We ran DFT-PBEsol on ordered Ba₀.₅Sr₀.₅In₂O₄ in No. 162 and found that its m_e* is 0.26 m_e.
When Ba₂KSbO in No. 123 is calculated with mBJ, the m_e* is 0.26 m_e.
When the lithium mercury selenide Li₂HgSe in No. 225 is calculated with DFT-r2SCAN, the m_e* is 0.13 m_e.
We ran DFT-r2SCAN on CdRbAsBr₃Cl₃ in No. 1 and found that its m_e* is 1.34 m_e.
We ran AM05 on TaCu₃SeS₂Te in No. 8 (remark: doubtful) and found that its m_e* is 1.07 m_e.
When B₅N₂As₃ in No. 44 is calculated with DFT-HSE06, the m_e* is 0.34 m_e.
We ran TASK on Ca₂SiO₄ in No. 11 and found that its m_e* is 0.79 m_e.
We ran SOGGA11 on the tin tantalum niobium oxide Sn₂TaNbO₇ in No. 8 and found that its m_e* is 1.20 m_e.